Simulation summary

r²SCAN run on PdHfF6 (Fm-3m) finished: calculated density = 4.59 g/cm^3
r2SCAN+rVV10 run on CaBi4S7 (Cm) finished: calculated density = 5.94 g/cm^3